Calculated properties

crystal & case & functional & remark & binding energy Eb of the oxygen 1s level with respect to the vacuum level of the surface without adsorbates (calibrated to one measured line) [eV] & O 1s relative binding energy (substrate line set to zero) [eV] & O 1s BE shift from the substrate line (initial-state part only) [eV] & final-state contribution to the O 1s core-level shift relative to the substrate peak [eV] \\
\hline
α-cristobalite SiO2(101) surface with 4.9 single silanol groups per nm² & surface O atom (bonded to Si, and to Ga of the adsorbate; accepting an H bond from O; 0.4 Å below the adsorbate-free surface's top heavy atom) beside reacted Ga(NMe2)3 (turned into C6H19GaN3 (with H from the slab, on O)), areal coverage of 0.61 per square nanometer & r2SCAN ΔSCF on r2SCAN+rVV10 geometries & its lab check passed, but had no case like this; other products may be lower & 536.87 & -1.10 & -0.53 & -0.57 \\